DFT-PBE gives iodine on the sulfur site (site 1 of 3) in a sheet of TaSn2S3Se3 (sublattice concentration 1/9) a lattice constant a of 3.714 Å, a lattice constant b of 20.30 Å, a height between the outermost atoms of 3.515 Å, a mean distance from the doped site to its 3 nearest neighbours of 3.146 Å and a change in area per atom of 2.803 %.
DFT (r2SCAN) predicts that violarite (FeNi2S4) (#227) has a calculated band gap of 0.00 eV.
DFT-PBEsol gives MnCo (#187) an energy of formation of -0.03 eV/atom.
MACE-MPA-0 (machine-learned potential) predicts that InAl2GaAs3Sb (Cm) has a longitudinal speed of sound in a polycrystal of 4.539 km/s, a transverse speed of sound in a polycrystal of 2.421 km/s and an elastic Debye temperature of 270.3 K.
DFT-PBEsol predicts that ordered W0.75Mo0.25Te2 (#6) has a density of states within about 0.4 eV of the Fermi level of 0.318 states/eV per atom.
DFT-PBE gives the (0001) surface of hexagonal niobium disilicide (film 10.9 angstroms in thickness) (remark: doubtful: it includes the strain energy of another functional's geometry) a surface energy of 2.28 J/m2.
PBE0@PBE predicts that a 2D sheet of NbS2Cl2 (#12) (N = 2 layers) has an electron affinity of 3.14 eV.
DFT-PBE gives RhIrO4 (#65) a density of states within about 0.2 eV of the Fermi level of 0.547 states/eV per atom, a shear modulus (Hill average) of 99.66 GPa and a Young's modulus (Hill average) of 263.9 GPa.
PET-OMat-S (machine-learned potential) gives ordered InP0.5As0.5 (#156) an energy of formation of -0.22 eV/atom.
DFT (r2SCAN) predicts that rubidium silicofluoride (Rb2SiF6) (#225) (remark: doubtful) has a lattice constant a of 8.385 Å. Experiment gives it a = 8.47 Å (J1_1 (K2PtCl6 type), diffraction).
DFT-PBE gives the neutral platinum vacancy in PtCuAl3 (#156) (cell size N_atoms = 30) a density of states within about 0.4 eV of the Fermi level of 0.227 states/eV per atom.
MACE-MPA-0 (machine-learned potential) predicts that the (010) surface of Ru3NiPt2Al6 (Cmmm) (6.4 Å film) has a surface energy of 1.65 J/m2.
MACE-MPA-0 (machine-learned potential) predicts that Al5Ga3C2O8 (#1) has a volume of 13.1 Å³/atom.
DFT (LDA) predicts that the (110) surface of HfTiN2 (P4/mmm) (8.7 Å film) has a work function of 2.64 eV.
r2SCAN+D3(BJ) gives NbWS4 (#187) a density of states within about 0.4 eV of the Fermi level of 0.351 states/eV per atom.
DFT-PBEsol predicts that ZrCuSiAs (P4/nmm) has a density of states within about 0.4 eV of the Fermi level of 0.195 states/eV per atom.
DFT-PBEsol gives Ge9Si11P (#8) (dopants close together) a calculated gap between filled and empty levels of 0.050 eV.
DFT (LDA) predicts that the (0001) surface of A-type gadolinium sesquioxide (film 5.8 angstroms in thickness) has a mean distance to the nearest neighbour of 2.283 Å, a distance between the film's outermost nuclei of 4.097 Å and a shortest distance between two atoms of 2.215 Å.
PET-OMat-S (machine-learned potential) gives the (110) surface of FeNiP4 (P2/m) (7.5 Å film) a surface energy of 0.86 J/m2.
AM05 predicts that the (001) surface of iron trigallide (FeGa3) (#136) (film 6.6 angstroms in thickness) (remark: doubtful: it includes the strain energy of another functional's geometry) has a surface energy of 1.94 J/m2.
DFT-PBE predicts that the (110) surface of antifluorite dilithium sulfide (film 10.1 angstroms in thickness) has an electron affinity of 1.97 eV.
r2SCAN+D3(BJ) gives ordered Zn0.25Hg0.75S (#215) (remark: doubtful: it includes the strain energy of another functional's geometry) an energy of mixing from HgS and ZnS in the F-43m structure of 11.06 meV/atom.
r2SCANh gives low cristobalite (silicon(IV) oxide) a calculated band gap of 7.04 eV. Experiment gives SiO2 (quartz, P3121) a band gap of 9.0 eV (approximate).
DFT-PBE gives a sheet of NbMoSe4 (Cm) (2 layers) a work function of 5.53 eV.
PET-OMat-S (machine-learned potential) gives ordered NiS0.5Se0.5 (#187) an elastic constant C44 of 7.70 GPa.
DFT-PBEsol predicts that the (11-20) surface of Rb4PtPdC4 (P-3m1) (8.0 Å film) has a mean distance to the nearest neighbour of 2.077 Å, a distance between the film's outermost nuclei of 5.274 Å and a shortest distance between two atoms of 1.272 Å.
DFT-PBEsol gives the (100) surface of copper silver sulfide (AgCuS) (#63) (film 5.9 angstroms in thickness) an electron affinity of 3.83 eV.
DFT-PBEsol gives In3Te4 (#227) a density of states within about 0.4 eV of the Fermi level of 0.326 states/eV per atom.
PET-OMat-S+D3(BJ) (machine-learned potential) predicts that zinc on the gallium site in ordered Al0.75Ga0.25N (#221) (sublattice concentration 1/4) has a substitution energy of 1.49 eV.
r2SCAN+SOC predicts that a (010) film of ScIn2AlN4 (about 8 Å thick (on the ordered crystal's own axes)) has an electron affinity of 3.48 eV.
DFT (LDA) predicts that a 2D sheet of HfSeS (#156) (N = 4 layers) (remark: doubtful) has an ionization energy of 5.78 eV.
PET-MAD-S 1.6 (machine-learned potential) predicts that TiW3Ge8 (#6) has an energy of formation of -0.04 eV/atom.